Computed values

Compound  Space group  Case  Method  Remark  Result  measured
Fe5B2Pb  I4/mcm  -  PBEsol  -  density 9.064 g/cm³; mean distance to the nearest neighbour 2.113 Å; lattice constant a 5.383 Å; lattice constant c 12.85 Å; mean distance from the Pb site to its 10 nearest neighbours 2.814 Å  -
ScIn2Al2N5  R3m  -  HSE06  -  density 5.011 g/cm³; mean distance to the nearest neighbour 1.997 Å; lattice constant a 3.328 Å; lattice constant c 41.30 Å; mean distance from the Al site to its 4 nearest neighbours 1.973 Å  -
SnPb3  Pmmn, No. 59  -  r2SCAN  -  density 7.622 g/cm³; mean distance to the nearest neighbour 2.932 Å; lattice constant a 4.839 Å; lattice constant b 9.729 Å; lattice constant c 6.851 Å; mean distance from the Sn site to its 4 nearest neighbours 2.936 Å  -
VPt3  Pmmn, No. 59  -  r2SCAN  -  density 18.07 g/cm³; mean distance to the nearest neighbour 2.698 Å; lattice constant a 4.459 Å; lattice constant b 5.476 Å; lattice constant c 4.787 Å; shortest distance from Pt to another atom 2.689 Å  -
Hg6TeS5  P31m  -  PBEsol  -  density 7.675 g/cm³; mean distance to the nearest neighbour 2.571 Å; lattice constant a 7.336 Å; lattice constant c 6.924 Å; mean distance from the Hg site to its 4 nearest neighbours 2.598 Å  -
RbCrSe2O8  P-3, No. 147  -  r2SCAN  -  density 3.851 g/cm³; mean distance to the nearest neighbour 1.791 Å; lattice constant a 4.963 Å; lattice constant c 8.560 Å; mean distance from the Se site to its 4 nearest neighbours 1.656 Å  -
CuAg3  Pm-3m  -  r2SCAN  -  density 10.08 g/cm³; mean distance to the nearest neighbour 2.825 Å; lattice constant a 3.995 Å; mean distance from the Ag site to its 12 nearest neighbours 2.825 Å  -
Cu2PtNiAl4  Imma, No. 74  -  r2SCAN  -  density 7.791 g/cm³; mean distance to the nearest neighbour 2.523 Å; lattice constant a 5.995 Å; lattice constant b 8.331 Å; lattice constant c 8.344 Å  -
Fe4PdAl5  P4/mmm  -  PBEsol  -  density 6.442 g/cm³; mean distance to the nearest neighbour 2.471 Å; lattice constant a 2.884 Å; lattice constant c 14.40 Å; mean distance from the Pd site to its 8 nearest neighbours 2.632 Å  -
Na2MnF6  P-31m  spins alternating (11-20) planes  r2SCAN  -  density 3.238 g/cm³; mean distance to the nearest neighbour 1.917 Å  -
LiPd2  Fd-3m, No. 227  -  PBEsol  -  density 7.532 g/cm³; mean distance to the nearest neighbour 2.726 Å; lattice constant a 7.291 Å; mean distance from the Pd site to its 6 nearest neighbours 2.578 Å  -
Co8TiMn3Ga4  Pm-3m, No. 221  -  PBEsol  -  density 8.795 g/cm³; mean distance to the nearest neighbour 2.444 Å; lattice constant a 5.665 Å; mean distance from the Ti site to its 8 nearest neighbours 2.472 Å  -
HfMoS2Te2  P3m1, No. 156  -  r²SCAN+D3(BJ)  -  density 6.989 g/cm³; mean distance to the nearest neighbour 2.587 Å; lattice constant a 3.516 Å; lattice constant c 13.18 Å; mean distance from the Hf site to its 3 nearest neighbours 2.488 Å  -
Pb2MgNSb  P4/mmm, No. 123  -  r2SCAN  -  density 8.259 g/cm³; mean distance to the nearest neighbour 2.549 Å; lattice constant a 5.337 Å; lattice constant c 4.056 Å; mean distance from the Mg site to its 2 nearest neighbours 2.028 Å  -
TlErS2  P63/mmc, No. 194  -  PBEsol  -  density 7.379 g/cm³; mean distance to the nearest neighbour 2.816 Å; lattice constant a 3.941 Å; lattice constant c 14.58 Å; mean distance from the Tl site to its 6 nearest neighbours 3.156 Å  TlErS2 (alpha-NaFeO2 type, R-3m): density = 6.9 g/cm³
WAg12  Im-3  -  PBEsol  -  density 10.98 g/cm³; mean distance to the nearest neighbour 2.767 Å; lattice constant a 7.647 Å; mean distance from the Ag site to its 11 nearest neighbours 2.860 Å  -
La2W2C3  C2/m, No. 12  -  r2SCAN  -  density 9.789 g/cm³; mean distance to the nearest neighbour 2.217 Å; lattice constant a 12.56 Å; lattice constant b 3.439 Å; lattice constant c 6.020 Å; β of the conventional cell 117.2 °  -
Ta3MoN2  P-3m1, No. 164  P-3m1 order with 12% unlike pairs  r2SCAN  -  density 14.12 g/cm³; mean distance to the nearest neighbour 2.160 Å; lattice constant a 3.058 Å; lattice constant c 19.36 Å  -
Sn3O  P4/mmm, No. 123  -  r2SCAN  -  density 6.825 g/cm³; mean distance to the nearest neighbour 2.539 Å; lattice constant a 4.691 Å; lattice constant c 4.115 Å; mean distance from the O site to its 4 nearest neighbours 2.345 Å  -
C18H10Se4  P-1, No. 2  -  r²SCAN+D3(BJ)  -  density 2.304 g/cm³; mean distance to the nearest neighbour 1.257 Å; lattice constant a 6.960 Å; lattice constant b 7.440 Å; lattice constant c 7.947 Å; mean distance from the Se site to its first shell of neighbours 1.857 Å  -
Y2Ni3TlGe4  P-4m2, No. 115  -  r2SCAN  -  density 8.099 g/cm³; mean distance to the nearest neighbour 2.539 Å; lattice constant a 4.112 Å; lattice constant c 10.29 Å; mean distance from the Tl site to its 8 nearest neighbours 2.785 Å  -
LiYbCd  P-6m2, No. 187  -  r2SCAN  -  density 6.466 g/cm³; mean distance to the nearest neighbour 3.006 Å; lattice constant a 4.922 Å; lattice constant c 10.74 Å; mean distance from the Cd site to its 3 nearest neighbours 2.843 Å  -
Ta2V2CrRh  P-1  -  r2SCAN  -  density 11.66 g/cm³; mean distance to the nearest neighbour 2.632 Å; lattice constant a 5.145 Å; lattice constant b 6.121 Å; lattice constant c 6.152 Å  -
Pb3TaSn2O9  P-3m1, No. 164  -  r2SCAN  -  density 9.471 g/cm³; mean distance to the nearest neighbour 2.180 Å; lattice constant a 5.817 Å; lattice constant c 7.083 Å; mean distance from the Sn site to its 6 nearest neighbours 2.084 Å  -
ordered ZnS0.5Se0.5  P3m1, No. 156  -  r2SCAN  -  density 4.750 g/cm³; mean distance to the nearest neighbour 2.364 Å; lattice constant a 3.902 Å; lattice constant c 6.409 Å; mean distance from the Zn site to its 4 nearest neighbours 2.395 Å  -
ordered In0.125Ga0.125Al0.75P  Cm, No. 8  -  HSE06  -  density 2.930 g/cm³; mean distance to the nearest neighbour 2.375 Å; lattice constant a 26.48 Å; lattice constant b 3.895 Å; lattice constant c 6.755 Å; β of the conventional cell 104.8 °  -
CS2  Pa-3, No. 205  +1.6% biaxial strain in the (001) plane  HSE06+D3  -  density 1.354 g/cm³; mean distance to the nearest neighbour 1.542 Å; shortest distance from S to its first shell of neighbours 1.542 Å; longest distance from S to its first shell of neighbours 1.542 Å; strain normal to the (001) plane -1.721 %  unstrained CS2 (Cmce): density = 1.554 g/cm³
Cr3Ge  P63/mmc, No. 194  -  r2SCAN  -  density 7.875 g/cm³; mean distance to the nearest neighbour 2.459 Å; lattice constant a 5.138 Å; lattice constant c 4.217 Å; mean distance from the Cr site to its 12 nearest neighbours 2.566 Å  Cr3Ge (cubic, Pm-3n): density = 7.68 g/cm³
ordered Sn0.5Ge0.5Se  C2, No. 5  -  r2SCAN  -  density 5.623 g/cm³; mean distance to the nearest neighbour 2.678 Å; lattice constant a 14.26 Å; lattice constant b 8.724 Å; lattice constant c 7.105 Å; β of the conventional cell 111.0 °  -
MnCu2SO6  R3  -  PBEsol  doubtful  density 5.424 g/cm³; mean distance to the nearest neighbour 1.793 Å; lattice constant a 4.970 Å; lattice constant c 13.31 Å; mean distance from the S site to its 6 nearest neighbours 1.706 Å  -
Mg2Zr2CoPdIn2  P-4m2  -  r2SCAN  -  density 6.998 g/cm³; mean distance to the nearest neighbour 2.868 Å; lattice constant a 4.700 Å; lattice constant c 6.725 Å; mean distance from the Co site to its 8 nearest neighbours 2.865 Å  -
Pb5HgSe3Te3  P3m1  -  HSE06  -  density 8.249 g/cm³; mean distance to the nearest neighbour 3.036 Å; lattice constant a 4.447 Å; lattice constant c 21.81 Å; mean distance from the Hg site to its 6 nearest neighbours 3.030 Å  -